(11-20)-oriented ordered Hg0.5Zn0.5S surface (No. 156), thickness t = 3.9 Å by HSEsol -> theoretical direct band gap 3.227 eV